Calculated properties

At the DFT-LDA level, Ti2Hf3WC3 in P3m1 shows a density of states within about 0.2 eV of the Fermi level of 0.781 states/eV per atom. According to rev-vdW-DF2, W4Ru in I4/mmm (keeping the W4Ag lattice) has a density of states within about 0.2 eV of the Fermi level of 1.179 states/eV per atom. At the r²SCAN level, PtB in P-3m1 shows a density of states within about 0.2 eV of the Fermi level of 0.089 states/eV per atom, a shear modulus (Hill average) of 74.47 GPa, a Young's modulus (Hill average) of 200.0 GPa, an elastic constant C11 of 289.4 GPa, an elastic constant C12 of 172.3 GPa and an elastic constant C13 of 141.7 GPa. According to rMS-RPBEl, Sc3Te in Cmcm has a density of states within about 0.2 eV of the Fermi level of 1.140 states/eV per atom. At the DFT-LDA level, LaCuAs in P-6m2 shows a density of states within about 0.2 eV of the Fermi level of 0.876 states/eV per atom and a mean Fermi velocity of 2.806 10⁵ m/s. According to BEEF-vdW, La4Ga2Al in R-3m has a density of states within about 0.2 eV of the Fermi level of 1.118 states/eV per atom. At the HSE level, CaCu4P2 in R-3m (+1% biaxial strain in the (0001) plane, other dimensions held) shows a density of states within about 0.2 eV of the Fermi level of 0.093 states/eV per atom, an energy relative to the unstrained cell of 2.459 meV/atom and a mean in-plane stress, positive in tension of 2.507 GPa. At the HISS level, Sr2CaAu in P4mm shows a density of states within about 0.2 eV of the Fermi level of 0.797 states/eV per atom. According to GGA-PBEsol, MoRu5Si4 in P4/mmm (remark: doubtful) has a density of states within about 0.2 eV of the Fermi level of 0.267 states/eV per atom. According to TM, CoMoCu in P4/nmm (remark: doubtful: the cell isn't fully relaxed) has a density of states within about 0.2 eV of the Fermi level of 0.779 states/eV per atom. At the GGA-PBEsol level, Nb6Cr in C2/m (-0.5% uniaxial strain along [100]) shows a density of states within about 0.2 eV of the Fermi level of 1.255 states/eV per atom, an energy relative to the unstrained cell of 0.011 meV/atom and a uniaxial stress, positive in tension of -0.435 GPa. At the HSE level, SrAgCuSi2 in I-4m2 shows a density of states within about 0.2 eV of the Fermi level of 0.272 states/eV per atom, a shear modulus (Hill average) of 49.30 GPa, a Young's modulus (Hill average) of 122.4 GPa, an elastic constant C11 of 140.2 GPa, an elastic constant C12 of 32.19 GPa and an elastic constant C13 of 56.14 GPa. According to HSE, TiNbPd4 in Pmmm has a density of states within about 0.2 eV of the Fermi level of 0.544 states/eV per atom. According to BEEF-vdW, RuAu3 in P-6m2 has a density of states within about 0.2 eV of the Fermi level of 0.659 states/eV per atom, a mean Fermi velocity of 5.514 10⁵ m/s, a spin polarisation near the Fermi level of -26.36 % and a largest spin moment on one atom of 1.259 μB. According to LDA (VWN), Hf3S in R-3c (keeping the Ti3S lattice) has a density of states within about 0.2 eV of the Fermi level of 0.499 states/eV per atom. According to rev-vdW-DF2, Ca4Cu3AuGa2 in Cm (+1% biaxial strain in the (001) plane) has a density of states within about 0.2 eV of the Fermi level of 0.528 states/eV per atom.